Calculated properties

Task: estimate the PET-OMat-S (machine-learned potential) result for a neutral Cd antisite on the Hg site (Cd_Hg) in CdHgGeSe4 in I-4 (relative to the pure elements, supercell of 35 atoms).
Answer: formation energy -0.82 eV